First-principles data

| Crystal | Symmetry | Case | Theory | Result |
|---|---|---|---|---|
| WTaSe2Te2 | #187 | under uniaxial strain of -3% in the [1-100] direction | optB88-vdW | density of states within about 0.2 eV of the Fermi level 0.538 states/eV per atom; energy relative to the unstrained cell 9.277 meV/atom; uniaxial stress, positive in tension -4.004 GPa |
| Ta3TiN4 | #166 | 2 GPa | DFT (PBEsol) | density of states within about 0.2 eV of the Fermi level 0.442 states/eV per atom |
| α-tin | - | under uniaxial strain of -1.6% in the [001] direction | SCAN | density of states within about 0.2 eV of the Fermi level 0.098 states/eV per atom |
| IrTi3Si4 | #6 | - | DFT-LDA | density of states within about 0.2 eV of the Fermi level 0.551 states/eV per atom |
| La2Ni2Ga3Al | Amm2 | -3% biaxial strain in the (010) plane | r2SCAN+rVV10 | density of states within about 0.2 eV of the Fermi level 0.613 states/eV per atom; energy relative to the unstrained cell 24.76 meV/atom; mean in-plane stress, positive in tension -6.894 GPa |
| FePdCo | #107 | - | DFT (PBE) | density of states within about 0.2 eV of the Fermi level 0.898 states/eV per atom; mean Fermi velocity 2.572 10⁵ m/s; spin polarisation near the Fermi level -70.67 %; largest spin moment on one atom 2.869 μB |
| Ti2N | I41/amd | on the lattice of Mo2N | DFT-LDA | density of states within about 0.2 eV of the Fermi level 0.596 states/eV per atom |
| ordered Hf0.5Zr0.5N | #187 | in the HfNbN2 lattice | DFT (PBEsol) | density of states within about 0.2 eV of the Fermi level 0.284 states/eV per atom; mean Fermi velocity 5.153 10⁵ m/s |